At the rev-vdW-DF2 level, the band of the Si-O stretch of OH bonded to Ir and Si (one mode per cell) at the reacting site after the step O-H* + Ir(EtCp)(cod) → O-Ir(cod)* + EtCpH (cod = 1,5-cyclooctadiene) on α-cristobalite SiO2(101) with 4.9 single silanols per nm² (1.6 nm² cell) (remark: the product may have lower forms) shows a d_avg of the bonds involved in the stretching mode of 1.682 Å.

According to PBEsol, the band of the Si-N stretch of NH2 bonded to Si (mixed with the motion of the slab's own bonds; rock of NH2 bonded to Si; 7 modes per cell) at the reacting site after the step N-MoF5* + N2H4 → N-MoF4(NHNH2)* + HF (earlier: MoF6 binds at N-H and loses F as HF; one surface proton had also moved) on (0001)-oriented β-Si3N4 with 6.0 NH2 and 6.0 NH surface species per nm² (1.5 nm² cell) (remark: the product may have lower forms) has a d_avg of the bonds involved in the stretching mode of 1.718 Å.